Calculated properties

According to MACE-MPA-0 (machine-learned potential), a neutral Ba vacancy in BaSrZn2 (P4/mmm) (32-atom cell, from the pure elements) has an E_f of 1.5 eV. At the DFT-PBEsol level, Zr6TiBi2 (P-62m) shows an elastic modulus C33 of 122.0 GPa, an elastic modulus C44 of 65.59 GPa and a Poisson's ratio ν_H in the Hill approximation of 0.314.